First-principles data

Crystal, Symmetry, Case, Method, Remark, Result
4H-SiC, P63mc, "As on Si's site next to a vacancy of Si, on the hexagonal site of Si and the quasi-cubic site of Si, net spin 3 μB at charge 0 and 2 μB at charge -1, in a metastable form at charge -1", r2SCAN meta-GGA, "the same atoms are lower as another defect; the spin is unsure; such barriers missed their lab check, and real ones can be far lower", Marcus capture barrier (electron capture at charge 0) 0.64 eV; classical capture barrier from the configuration-coordinate curves (hole capture at charge -1) 1.56 eV; Marcus capture barrier (hole capture at charge -1) 1.52 eV
ordered Hf₀.₅Zr₀.₅O₂, Pc, "Ta_{Hf} center, μ_tot(q = 0) = 1 μB, μ_tot(q = -1) = 2 μB", DD-r2SCAN, "such barriers missed their lab check, and real ones can be far lower", Marcus capture barrier (electron capture at charge 0) 0.00 eV
diamond cubic Si, Fd3̄m, "Ge_{Si}-Te_{Si} pair, μ_tot(q = +2) = 0 μB, μ_tot(q = +1) = 1 μB", r2SCAN meta-GGA, "such barriers missed their lab check, and real ones can be far lower", Marcus capture barrier (electron capture at charge +2) 1.21 eV; classical capture barrier from the configuration-coordinate curves (hole capture at charge +1) 1.20 eV; Marcus capture barrier (hole capture at charge +1) 1.64 eV
beta-Ga₂O₃, -, "Ca_{Ga}-V_{Ga} pair, at Ga sites with 4 O neighbors (average 1.84 Å) and 6 O neighbors (average 2.00 Å), spin moment 2 μB in the 0 charge state and 1 μB in the -1 charge state", HSE06 hybrid DFT, "the same atoms are lower as another defect; such barriers missed their lab check, and real ones can be far lower", Marcus capture barrier (electron capture at charge 0) 0.35 eV